Simulation summary

Compound & Case & Method & Remark & ΔG(separated reactants → product complex) at 25 °C [kJ mol⁻¹] \\
\hline
attack of HF(aq) that breaks the Si–N bond of Si(NH$_2$)$_2$(OH)-NHSiH$_3$ (a cluster representing silicon nitride) & +1 explicit H2O, [etchant] = 1 M, associative route & ωB97M-V/C-PCM//B3LYP-D4 & this method missed its lab check & -74.1 \\